First-principles data

compound  system  functional  remark  initial-state In 1s core-level binding energy shift relative to the In average in the defect-free film [eV]  initial-state In 1s core-level shift (CLS) from the same atom's binding energy in the pristine structure [eV]
amorphous InGaZnO4 of low density (4.75 g/cm³)  In atom (bonded to 5 O; 2.79 Å from the defect) at interstitial H (charge -1; as H on metal; nearest metals In at 1.9 Å, In at 2.1 Å, In at 2.8 Å, In at 2.8 Å and Zn at 2.9 Å)  DFT-r2SCAN  not checked against measurements; a learned potential made the glass; the structure isn't a minimum in HSE06; usually not the lowest form at this charge; without the cell's charged background, about 0.2 eV higher per unit of positive charge; with the core hole its sign may differ  -0.33  -0.17
amorphous form of In₂O₃  In atom (bonded to 5 O; 3.25 Å from the defect) at interstitial H (charge +1; as a hydroxyl; nearest metals In at 2.6 Å, In at 2.6 Å, In at 2.7 Å, In at 3.1 Å and In at 3.3 Å)  DFT-r2SCAN  not checked against measurements; a learned potential made the glass; without the cell's charged background, about 0.2 eV higher per unit of positive charge; with the core hole its sign may differ  0.26  0.08
non-crystalline In–Ga–Zn oxide with [In]:[Ga]:[Zn] = 4:2:3  In atom (bonded to 5 O; 3.51 Å from the defect) at an O vacancy (charge +2; the missing O was bonded to 1 Ga and 2 Zn; nearest metals Zn at 2.0 Å, Ga at 2.1 Å, Zn at 2.3 Å, In at 3.5 Å and Ga at 3.6 Å)  DFT-r2SCAN  not checked against measurements; a learned potential made the glass; without the cell's charged background, about 0.2 eV higher per unit of positive charge; with the core hole its sign may differ  0.24  0.33
amorphous In-Ga-Zn oxide (In:Ga:Zn = 4:1:1)  In atom (bonded to 6 O; 4.00 Å from the defect) at interstitial H (charge -1; as H on metal; nearest metals Zn at 1.6 Å, In at 1.8 Å, In at 3.0 Å, Ga at 3.2 Å and In at 3.2 Å)  DFT-r2SCAN  not checked against measurements; a learned potential made the glass; usually not the lowest form at this charge; without the cell's charged background, about 0.2 eV higher per unit of positive charge; with the core hole its sign may differ  -0.45  -0.07
non-crystalline In–Ga–Zn oxide with [In]:[Ga]:[Zn] = 1:1:2  In atom (bonded to 5 O; 2.96 Å from the defect) at interstitial H (charge -1; as a hydroxyl; nearest metals Ga at 2.4 Å, In at 2.7 Å, In at 2.8 Å, Zn at 3.0 Å and In at 3.0 Å)  DFT-r2SCAN  not checked against measurements; a learned potential made the glass; it may ionize in a larger cell; metals trap two of the electrons, and in HSE06 such forms are almost never as stable as charge +1; includes a lasting rearrangement of the glass; without the cell's charged background, about 0.2 eV higher per unit of positive charge; with the core hole its sign may differ  0.22  0.35
non-crystalline In–Ga–Zn oxide with [In]:[Ga]:[Zn] = 2:1:1  In atom (with a share of the trapped electrons; neighbours O at 2.15, 2.18, 2.19, 2.22 and 2.33 Å; nearest metal Ga at 3.06 Å; 2.11 Å from the defect) at an O vacancy (charge 0; the missing O was bonded to 2 In and 2 Zn; nearest metals Zn at 1.6 Å, Zn at 1.9 Å, In at 2.1 Å, In at 2.5 Å and Ga at 3.4 Å)  DFT-r2SCAN  not checked against measurements; a learned potential made the glass; with the core hole its sign may differ  0.28  0.37
In-Ga-O in the amorphous phase (In:Ga at. ratio 3:1)  In atom (neighbours O at 2.00, 2.01, 2.13, 2.14 and 2.55 Å; nearest metal Ga at 3.24 Å; 3.0 Å from the defect) at an O vacancy (charge +2; the missing O was bonded to 4 In; nearest metals In at 2.3 Å, In at 2.3 Å, In at 2.5 Å, In at 3.0 Å and In at 3.2 Å)  DFT-r2SCAN  not checked against measurements; a learned potential made the glass; includes a lasting rearrangement of the glass; without the cell's charged background, about 0.2 eV higher per unit of positive charge; with the core hole its sign may differ  0.38  0.64
non-crystalline In–Ga–Zn oxide with [In]:[Ga]:[Zn] = 10:1:1  In atom (bonded to 5 O; to 6 O without the defect; 3.89 Å from the defect) at an O vacancy holding two H (charge 0; as two H on metals; the missing O was bonded to 3 In and 1 Zn; nearest metals In at 2.1 Å, In at 2.2 Å, Zn at 2.3 Å, In at 3.1 Å and In at 3.2 Å)  DFT-r2SCAN  not checked against measurements; a learned potential made the glass; with the core hole its sign may differ  -0.17  -0.16
In-Ga-O in the amorphous phase (In:Ga at. ratio 1:2)  In atom (bonded to 6 O; 2.52 Å from the defect) at interstitial H (charge +1; as a hydroxyl; nearest metals Ga at 2.3 Å, In at 2.5 Å, In at 2.5 Å, Ga at 2.7 Å and Ga at 2.9 Å)  DFT-r2SCAN  not checked against measurements; a learned potential made the glass; without the cell's charged background, about 0.2 eV higher per unit of positive charge; with the core hole its sign may differ  0.07  0.18
amorphous In-Ga-Zn oxide (In:Ga:Zn = 3:1:2)  In atom (bonded to 5 O; 3.77 Å from the defect) at an O vacancy (charge 0; the missing O was bonded to 2 In and 1 Ga; nearest metals In at 1.7 Å, In at 2.3 Å, Ga at 2.4 Å, Ga at 3.1 Å and Zn at 3.5 Å)  DFT-r2SCAN  not checked against measurements; a learned potential made the glass; it may ionize in a larger cell; with the core hole its sign may differ  0.15  -0.03
non-crystalline In–Ga–Zn oxide with [In]:[Ga]:[Zn] = 3:1:1  In atom (bonded to 6 O; 3.92 Å from the defect) at an O vacancy holding one H (charge +1; as H on metal; the missing O was bonded to 2 In and 1 Ga; nearest metals Ga at 1.6 Å, In at 2.2 Å, In at 2.6 Å, In at 3.2 Å and In at 3.6 Å)  DFT-r2SCAN  not checked against measurements; a learned potential made the glass; without the cell's charged background, about 0.2 eV higher per unit of positive charge; with the core hole its sign may differ  0.63  0.04
In-Zn-O in the amorphous phase (In:Zn at. ratio 2:1)  In atom (bonded to 5 O; 3.85 Å from the defect) at interstitial H (charge -1; as a hydroxyl; nearest metals In at 2.5 Å, In at 2.8 Å, In at 2.8 Å, In at 3.1 Å and In at 3.4 Å)  DFT-r2SCAN  not checked against measurements; a learned potential made the glass; metals trap two of the electrons, and in HSE06 such forms are almost never as stable as charge +1; includes a lasting rearrangement of the glass; without the cell's charged background, about 0.2 eV higher per unit of positive charge; with the core hole its sign may differ  0.26  -0.02